Within r²SCAN, Ra2YMoO6 (Fm-3m) (ε_biax = -0.75% in the (001) plane) is found to have a volume of 15.1 Å³ per atom.